Simulation summary

- ClScSe (Pmmn, orthorhombic), isolated sheet, 1 layer: rVV10 cleaving energy 0.28 J/m^2
- BrClO$_{2}$Tl$_{2}$ (Pmm2, orthorhombic), isolated sheet, 1 layer: rVV10 cleaving energy 0.28 J/m^2
- Si$_{2}$Te$_{3}$ (P$\bar{3}$1m, trigonal), isolated sheet, 1 layer: rVV10 cleaving energy 0.42 J/m^2
- tin telluride (SnTe) (Pnma, orthorhombic), isolated sheet, 2 layers: rVV10 cleaving energy 0.47 J/m^2
- rhodium nickel selenide (RhNi$_{3}$Se$_{8}$) (P$\bar{3}$m1, trigonal), isolated sheet, 2 layers: rVV10 cleaving energy 0.74 J/m^2
- HfSe$_{2}$TaTe$_{2}$ (P2/m, monoclinic), isolated sheet, 1 layer: r2SCAN+D3(BJ) cleaving energy 0.41 J/m^2
- iron nickel telluride (FeNiTe) (P$\bar{3}$m1, trigonal), isolated sheet, 2 layers: rVV10 cleaving energy 0.53 J/m^2
- hafnium selenide (HfSe$_{2}$) (R$\bar{3}$m, rhombohedral), isolated sheet, 4 layers: HSE06+D3 cleaving energy 0.23 J/m^2